First-principles data

* bond scission of adsorbed CF2O that gives CF2* and O* on rhodium (211): harmonic transition-state theory on optB88-vdW//rev-vdW-DF2 (remark: the same calculation in rev-vdW-DF2 missed its lab check on barriers) log10 of the forward rate constant in s⁻¹ (200 °C) 4.3, log10 of the forward rate constant in s⁻¹ (300 °C) 5.8, log10 of the forward rate constant in s⁻¹ (400 °C) 6.9, log10 of the backward rate constant in s⁻¹ (300 °C, per site at unit coverages) 2.9, log10 of the reaction probability per collision from the gas (300 °C) -3.7
* bond scission of adsorbed SiHN(CH3)2 that gives SiN(CH3)2* and H* on molybdenum (110): harmonic transition-state theory on r²SCAN+rVV10//rev-vdW-DF2 (remark: the same calculation in rev-vdW-DF2 missed its lab check on barriers) log10 of the forward rate constant in s⁻¹ (200 °C) 13.0, log10 of the forward rate constant in s⁻¹ (300 °C) 13.1, log10 of the forward rate constant in s⁻¹ (400 °C) 13.1, log10 of the backward rate constant in s⁻¹ (300 °C, per site at unit coverages) 9.2
* conversion of the ring substituent C(CH2)(CH3) to C(CH2)2 in adsorbed cyclo[C(C(CH2)(CH3))CH(O)CHC(CH2)CHCH], with release of H* onto Ru(0001): harmonic transition-state theory on rev-vdW-DF2 (remark: this method missed its lab check on barriers) log10 of the forward rate constant in s⁻¹ (200 °C) 13.0, log10 of the forward rate constant in s⁻¹ (300 °C) 13.1, log10 of the forward rate constant in s⁻¹ (400 °C) 13.1, log10 of the backward rate constant in s⁻¹ (300 °C, per site at unit coverages) 6.7
* Mo(NH2)I4* → Mo(HI)(NH)I3* on the Mo/N-terminated β-Mo2N(001) surface: harmonic transition-state theory on RPBE//rev-vdW-DF2 (remark: only an estimate, as no saddle converged) log10 of the forward rate constant in s⁻¹ (200 °C) -0.1, log10 of the forward rate constant in s⁻¹ (300 °C) 2.5, log10 of the forward rate constant in s⁻¹ (400 °C) 4.4
* decomposition of adsorbed CCHCC to adsorbed CHC and adsorbed C2 on the Co(0001) surface: harmonic transition-state theory on rev-vdW-DF2 (remark: this method missed its lab check on barriers) log10 of the forward rate constant in s⁻¹ (200 °C) 1.1, log10 of the forward rate constant in s⁻¹ (300 °C) 3.3, log10 of the forward rate constant in s⁻¹ (400 °C) 4.8, log10 of the backward rate constant in s⁻¹ (300 °C, per site at unit coverages) 4.6
* reaction CO* → C* + O* on Si-terminated C49-TiSi2(021) (axes a < c < b): harmonic transition-state theory on rev-vdW-DF2 (remark: this method missed its lab check on barriers) log10 of the forward rate constant in s⁻¹ (200 °C) 3.6, log10 of the forward rate constant in s⁻¹ (300 °C) 5.1, log10 of the forward rate constant in s⁻¹ (400 °C) 6.1, log10 of the backward rate constant in s⁻¹ (300 °C, per site at unit coverages) -8.9, log10 of the reaction probability per collision from the gas (300 °C) -1.3
* reaction Co(iPr-dad)2* → Co(iPr-dad)* + iPr-dad* on Al/Co-terminated CoAl(110), iPr-dad: 1,4-diisopropyl-1,4-diazabutadiene: harmonic transition-state theory on RPBE//rev-vdW-DF2 (remark: DFT didn't follow the whole path; the reactant is unbound in this method, so this means little) log10 of the forward rate constant in s⁻¹ (200 °C) 13.0, log10 of the forward rate constant in s⁻¹ (300 °C) 13.1, log10 of the forward rate constant in s⁻¹ (400 °C) 13.1
* the reaction CHCC* → CH* + C2* on Ni-terminated δ-Ni2Si(100) (axes b < a < c): harmonic transition-state theory on RPBE//rev-vdW-DF2 log10 of the forward rate constant in s⁻¹ (200 °C) -2.8, log10 of the forward rate constant in s⁻¹ (300 °C) 0.0, log10 of the forward rate constant in s⁻¹ (400 °C) 1.9, log10 of the backward rate constant in s⁻¹ (300 °C, per site at unit coverages) 4.1
* reaction Ni(CH2CHCH2)(Cp)* → Ni(cyclo[CCHCHCHCH])(CH2CHCH2)* + H* on Al/Ni-terminated NiAl(110): harmonic transition-state theory on rev-vdW-DF2 (remark: this method missed its lab check on barriers) log10 of the forward rate constant in s⁻¹ (200 °C) 5.0, log10 of the forward rate constant in s⁻¹ (300 °C) 6.2, log10 of the forward rate constant in s⁻¹ (400 °C) 7.1, log10 of the backward rate constant in s⁻¹ (300 °C, per site at unit coverages) -1.2, log10 of the reaction probability per collision from the gas (300 °C) -5.5
* the reaction AlH(Me-amd)* → AlH* + Me-amd* on Cu(111), Me-amd: N,N'-dimethylacetamidinate: harmonic transition-state theory on RPBE//rev-vdW-DF2 (remark: DFT didn't follow the whole path) log10 of the forward rate constant in s⁻¹ (200 °C) -6.4, log10 of the forward rate constant in s⁻¹ (300 °C) -3.3, log10 of the forward rate constant in s⁻¹ (400 °C) -1.0, log10 of the backward rate constant in s⁻¹ (300 °C, per site at unit coverages) 10.7
* reaction Cu(P(CH3)3)(Cp)* → Cu(P(CH3)3)* + (Cp)* on Al-terminated θ-CuAl2(001): harmonic transition-state theory on rev-vdW-DF2 (remark: this method missed its lab check on barriers; the saddle has no imaginary mode on a rigid slab) log10 of the forward rate constant in s⁻¹ (200 °C) 12.1, log10 of the forward rate constant in s⁻¹ (300 °C) 12.2, log10 of the forward rate constant in s⁻¹ (400 °C) 12.2, log10 of the backward rate constant in s⁻¹ (300 °C, per site at unit coverages) 4.2, log10 of the reaction probability per collision from the gas (300 °C) 0.0
* the reaction cyclo[C(CH3)(Si)CHCHCHCH]* → (MeCp)* + Si* on Si-terminated PtSi(011) (axes b < a < c): harmonic transition-state theory on rev-vdW-DF2 (remark: this method missed its lab check on barriers) log10 of the forward rate constant in s⁻¹ (200 °C) 6.7, log10 of the forward rate constant in s⁻¹ (300 °C) 8.1, log10 of the forward rate constant in s⁻¹ (400 °C) 9.2, log10 of the backward rate constant in s⁻¹ (300 °C, per site at unit coverages) 7.8